First-principles data

Q: What does r2SCAN+U give for Ba2CrTaO6 (P63/mmc, hexagonal) (at 300 K)?
A: The Λ_median of heat-carrying phonons is 60 nm, the median group velocity of heat-carrying phonons is 3.1 km/s and the median τ of heat-carrying phonons is 17 ps.

Task: estimate the r²SCAN result for Zr3O3N2 (Cmc21, orthorhombic) (at 300 K).
Answer: Λ_median of heat-carrying phonons 62 nm, median group velocity of heat-carrying phonons 3.5 km/s and median τ of heat-carrying phonons 15 ps

Q: What does r²SCAN give for tetragonal Nb3Si (at 300 K)?
A: The Λ_median of heat-carrying phonons is 63 nm, the median group velocity of heat-carrying phonons is 3.0 km/s and the median τ of heat-carrying phonons is 22 ps.

Q: What does r2SCAN+U+rVV10 give for CsMn4Cl9 (I41/a, tetragonal) (at 300 K)?
A: The Λ_median of heat-carrying phonons is 20 nm, the median group velocity of heat-carrying phonons is 1.9 km/s and the median τ of heat-carrying phonons is 9.2 ps.